PBE0-D3(BJ)//ωB97X-D3(BJ) run on reactant complex (RC) for the ligand-exchange reaction Hf(CH3O)(CH3)3 + Al(CH3)3 → Hf(CH3)4 + Al(CH3O)(CH3)2 in the gas phase, multiplicity = 1 (remark: not checked against measurements) finished: H_rel (298 K, separated reactants as zero) = -79.6 kJ mol⁻¹
PW6B95-D3(BJ)//ωB97X-D3(BJ) run on product adduct Ti(CH3CH(CH3)O)3(CH3O)···CH3CH(CH3)OH of the gas-phase protolysis of Ti(CH3CH(CH3)O)4 by CH3OH, multiplicity = 1 (remark: not checked against measurements) finished: H_rel (298 K, separated reactants as zero) = -35.9 kJ mol⁻¹
PBE0-D3(BJ)//ωB97X-D3(BJ) run on product complex of the gas-phase silylation Ir(cod)Cp + SiH4 → Ir(SiH3)(cod) + CpH, singlet; cod: 1,5-cyclooctadiene (remark: not checked against measurements) finished: H_rel (298 K, separated reactants as zero) = -21.2 kJ mol⁻¹
PW6B95-D3(BJ)//ωB97X-D3(BJ) run on reactant complex of the gas-phase ligand exchange Ta((CH3)3CN)(N(CH3)2)3 + Al(CH3)2Cl → Ta((CH3)3CN)(N(CH3)2)2Cl + Al(N(CH3)2)(CH3)2, multiplicity = 1 (remark: not checked against measurements) finished: H_rel (298 K, separated reactants as zero) = -155.5 kJ mol⁻¹
ωB97M-V//ωB97X-D3(BJ) run on the reactant complex of the gas-phase ligand exchange HfH2I2 + AlH3 → HfH3I + AlH2I, singlet (remark: not checked against measurements) finished: H_rel (298 K, separated reactants as zero) = -174.7 kJ mol⁻¹
r2SCAN-D4//ωB97X-D3(BJ) run on reactant complex of the gas-phase oxidative addition Rh(hfac)(CO) + SiH2Cl2 → RhH(SiHCl2)(hfac)(CO), singlet; hfac: hexafluoroacetylacetonate (remark: not checked against measurements) finished: H_rel (298 K, separated reactants as zero) = -130.1 kJ mol⁻¹
r2SCAN-D4//ωB97X-D3(BJ) run on post-reaction complex of the ligand exchange PtF6 + In(CH3)3 → Pt(CH3)F5 + In(CH3)2F in the gas phase, on the triplet surface (remark: not checked against measurements; strong spin-orbit coupling is left out) finished: H_rel (298 K, separated reactants as zero) = -468.8 kJ mol⁻¹
r2SCAN-D4//ωB97X-D3(BJ) run on the product complex of the gas-phase ligand exchange In(C2H5)(CH3)2 + Zn(C2H5)2 → In(C2H5)2(CH3) + Zn(C2H5)(CH3), singlet (remark: not checked against measurements) finished: H_rel (298 K, separated reactants as zero) = -37.9 kJ mol⁻¹
PW6B95-D3(BJ)//ωB97X-D3(BJ) run on pre-reaction complex of the gas-phase protolysis Zn(C2H5)(NH2) + NH3 → Zn(NH2)2 + C2H6, multiplicity = 1 (remark: not checked against measurements) finished: H_rel (298 K, separated reactants as zero) = -38.8 kJ mol⁻¹
r2SCAN-D4//ωB97X-D3(BJ) run on pre-reaction complex of the gas-phase protolysis SiCl(CH3)(OH)2 + H2O → SiCl(OH)3 + CH4, multiplicity = 1 (remark: not checked against measurements) finished: H_rel (298 K, separated reactants as zero) = -29.8 kJ mol⁻¹
PBE0-D3(BJ)//ωB97X-D3(BJ) run on pre-reactive complex of the abstraction Hf(CH3O)4 + F → Hf(CH3O)3(HCHO) + HF in the gas phase, multiplicity: doublet (remark: not checked against measurements) finished: H_rel (298 K, separated reactants as zero) = -221.9 kJ mol⁻¹
r2SCAN-D4//ωB97X-D3(BJ) run on post-reaction complex of the ligand exchange AlH(CH3)2 + SnCl4 → AlH(CH3)Cl + Sn(CH3)Cl3 in the gas phase, multiplicity = 1 (remark: not checked against measurements) finished: H_rel (298 K, separated reactants as zero) = -155.7 kJ mol⁻¹
ωB97M-V//ωB97X-D3(BJ) run on reactant complex (RC) for the ligand-exchange reaction MoHCl3 + BH3 → MoH2Cl2 + BH2Cl in the gas phase, on the triplet surface (remark: not checked against measurements) finished: H_rel (298 K, separated reactants as zero) = -102.3 kJ mol⁻¹
PW6B95-D3(BJ)//ωB97X-D3(BJ) run on BBr3···GeH2 reactant complex on the gas-phase insertion pathway to BBr2GeH2Br, multiplicity = 1 (remark: not checked against measurements) finished: H_rel (298 K, separated reactants as zero) = -103.7 kJ mol⁻¹
PW6B95-D3(BJ)//ωB97X-D3(BJ) run on precursor complex for gas-phase oxidative addition, Ir(Me-amd)(CO)2 + SiH2Cl2 → IrH(Me-amd)(SiHCl2)(CO)2, singlet; Me-amd: N,N'-dimethylacetamidinate (remark: not checked against measurements) finished: H_rel (298 K, separated reactants as zero) = -26.3 kJ mol⁻¹
PBE0-D3(BJ)//ωB97X-D3(BJ) run on reactant complex of the gas-phase oxidative addition Ru(C2H5)Cp(CO) + HF → RuH(C2H5)CpF(CO), multiplicity = 1 (remark: not checked against measurements) finished: H_rel (298 K, separated reactants as zero) = -35.0 kJ mol⁻¹
r2SCAN-D4//ωB97X-D3(BJ) run on an intermediate of the gas-phase protolysis Ru(Me-amd)2(CO)2 + HI → Ru(Me-amd)I(CO)2 + HMe-amd, singlet, whose only reacting bonds are the old Ru-N and the new H-N; HMe-amd: N,N'-dimethylacetamidine, Me-amd: N,N'-dimethylacetamidinate (remark: not checked against measurements) finished: H_rel (298 K, separated reactants as zero) = -62.1 kJ mol⁻¹
PW6B95-D3(BJ)//ωB97X-D3(BJ) run on intermediate in the gas-phase ligand metathesis RhHF5 + SiH4 → RhH2F4 + SiH3F, quartet, whose only reacting bonds are the old Rh-F and the new Si-F (remark: not checked against measurements; a species has a lower, rearranged form) finished: H_rel (298 K, separated reactants as zero) = -221.2 kJ mol⁻¹
r2SCAN-D4//ωB97X-D3(BJ) run on product complex for the gas-phase abstraction reaction Al(C2H5)3 + O → Al(C2H4)(C2H5)2 + OH, on the triplet surface (remark: not checked against measurements) finished: H_rel (298 K, separated reactants as zero) = -329.8 kJ mol⁻¹
PW6B95-D3(BJ)//ωB97X-D3(BJ) run on an intermediate of the gas-phase ligand exchange YCl3 + AlH(CH3)2 → YHCl2 + Al(CH3)2Cl, singlet, with both the old and the new bonds (remark: not checked against measurements) finished: H_rel (298 K, separated reactants as zero) = -156.0 kJ mol⁻¹
PBE0-D3(BJ)//ωB97X-D3(BJ) run on reactant complex of the gas-phase ligand exchange Co(EtCp)2 + AlH3 → CoH(EtCp) + AlH2(EtCp), multiplicity: doublet (remark: not checked against measurements) finished: H_rel (298 K, separated reactants as zero) = -27.2 kJ mol⁻¹
r2SCAN-D4//ωB97X-D3(BJ) run on the reactant complex of the gas-phase protolysis Hf(CH3O)4 + CH3CH2OH → Hf(CH3CH2O)(CH3O)3 + CH3OH, singlet (remark: not checked against measurements) finished: H_rel (298 K, separated reactants as zero) = -56.7 kJ mol⁻¹
PW6B95-D3(BJ)//ωB97X-D3(BJ) run on the reactant complex of the gas-phase abstraction SnCl2 + SiCl3 → SnCl + SiCl4, doublet (remark: not checked against measurements) finished: H_rel (298 K, separated reactants as zero) = -68.0 kJ mol⁻¹
PW6B95-D3(BJ)//ωB97X-D3(BJ) run on intermediate of the gas-phase reaction CoCp(CO) + Si(OH)3(Si(OH)3) → Co(Si(OH)3)2Cp(CO), triplet, with both the old and the new bonds; second reactant: a molecular model of an oxygen vacancy, which is an Si-Si bond; surface modeled: silica (remark: not checked against measurements) finished: H_rel (298 K, separated reactants as zero) = -23.5 kJ mol⁻¹
PBE0-D3(BJ)//ωB97X-D3(BJ) (ωB97X-V for some structures) run on reactant complex of the gas-phase reaction Ru(cymene) + C6H5OH → RuH(OC6H5)(cymene), triplet; second reactant: a molecular model of a phenolic hydroxyl; surface modeled: an oxidised carbon mask, or a resist; cymene: p-cymene (remark: not checked against measurements) finished: H_rel (298 K, separated reactants as zero) = -118.1 kJ mol⁻¹
PW6B95-D3(BJ)//ωB97X-D3(BJ) run on the product complex of the gas-phase ligand exchange Ir(hfac)(CO)2 + Zn(C2H5)2 → Ir(C2H5)(CO)2 + Zn(C2H5)(hfac), singlet; hfac: hexafluoroacetylacetonate (remark: not checked against measurements) finished: H_rel (298 K, separated reactants as zero) = -57.3 kJ mol⁻¹
PW6B95-D3(BJ)//ωB97X-D3(BJ) run on intermediate of the gas-phase protolysis Co(EtCp)2 + HCl → Co(EtCp)Cl + EtCpH, doublet, whose only reacting bonds are the old Co-C and the new H-C; EtCpH: 1-ethylcyclopentadiene (remark: not checked against measurements) finished: H_rel (298 K, separated reactants as zero) = 74.4 kJ mol⁻¹
ωB97M-V//ωB97X-D3(BJ) run on the product complex of the gas-phase abstraction Ni(tmeda)Cl2 + OH → Ni(CH3N(CH2)CH2CH2N(CH3)CH3)Cl2 + H2O, doublet; tmeda: tetramethylethylenediamine (remark: not checked against measurements; spin-contaminated) finished: H_rel (298 K, separated reactants as zero) = -173.5 kJ mol⁻¹
r2SCAN-D4//ωB97X-D3(BJ) run on post-reactive complex in the gas-phase reaction of Mo(CH2CHCH2)4 with HI to give Mo(CH2CHCH2)3I and CH3CHCH2, multiplicity = 1 (remark: not checked against measurements) finished: H_rel (298 K, separated reactants as zero) = -90.9 kJ mol⁻¹
PW6B95-D3(BJ)//ωB97X-D3(BJ) run on reactant complex of the gas-phase oxidative addition Rh(acac)(cod) + CH3OH → RhH(CH3O)(acac)(cod), singlet; acac: acetylacetonate, cod: 1,5-cyclooctadiene (remark: not checked against measurements) finished: H_rel (298 K, separated reactants as zero) = -26.1 kJ mol⁻¹
PBE0-D3(BJ)//ωB97X-D3(BJ) run on the reactant complex of the gas-phase protolysis W(OH)Cl5 + H2O → W(OH)2Cl4 + HCl, singlet (remark: not checked against measurements) finished: H_rel (298 K, separated reactants as zero) = -56.0 kJ mol⁻¹
r2SCAN-D4//ωB97X-D3(BJ) run on WO2Cl2·CH3C(O)OH reactant complex preceding gas-phase protolysis to WO2(CH3C(O)O)Cl + HCl, multiplicity = 1 (remark: not checked against measurements) finished: H_rel (298 K, separated reactants as zero) = -71.8 kJ mol⁻¹